DFT results

Rb6Tl3As2P (space group C2) | PBEsol+D3 (remark: doubtful: it includes the strain energy of another functional's geometry) | mixing energy relative to Rb2TlAs and Rb2TlP in the Amm2 structure: 0.335 meV/atom